{"compound": "sodium palladium iodide Na2PdI6", "space_group": "R-3", "method": "r2SCAN-L", "hole conductivity effective mass (directional harmonic mean) [m0]": 0.609}
{"compound": "Zn3Al3Si2TaO14", "space_group": "P321", "method": "DFT-PBEsol", "cell volume per atom [Å^3/atom]": 10.6}
{"compound": "AlIn4N3P2", "space_group": "Cm", "method": "DFT-r2SCAN", "cell length a [Å]": 12.26, "b [Å]": 3.685, "cell parameter along the c axis [Å]": 9.200, "ρ [g/cm^3]": 5.520, "average nearest-neighbour interatomic distance [Å]": 2.153, "β angle of the conventional unit cell [°]": 121.3}
{"compound": "Ta-Bi compound Ta3Bi4", "space_group": "I4/mmm", "system": "at the lattice parameters of Ta3Sb4", "method": "DFT-r2SCAN", "calculated band gap [eV]": 0.00}